First-principles data

r2SCAN+rVV10 gives the reaction O-H* + Ga(NMe2)3 → O-Ga(NMe2)2* + HNMe2 (first ligand exchange) on hydroxylated α-Al2O3(0001), with 15.3 bridging OH per nm² (1.37 nm² cell) a TS bond length of the new H-N bond of 1.06 Å, a TS bond length of the new Ga-O bond of 1.96 Å, a TS bond length of the scissile O-H bond of 1.59 Å and a TS bond length of the scissile Ga-N bond of 2.06 Å.
r2SCAN+rVV10 predicts that the reaction O-Hf(NMe2)3* + H2O → O-Hf(NMe2)2(OH)* + HNMe2 (co-reactant's ligand exchange; following O-H* + Hf(NMe2)4 → O-Hf(NMe2)3* + HNMe2; the grafted Hf is bonded to one O and one OH of the surface) on amorphous Ta2O5 with 4.7 OH per nm² (1.27 nm² cell) (remark: one patch of a glass that a learned potential made; the starting surface has a lower form) has a transition-state interatomic distance of the H–N bond made in the reaction of 1.58 Å, a transition-state interatomic distance of the Hf–O bond made in the reaction of 3.39 Å, a TS bond length of the O–H bond that is cleaved of 1.06 Å, a TS bond length of the Hf–N bond that is cleaved of 2.17 Å and a lower bound on the imaginary frequency of the transition state of 183 cm⁻¹.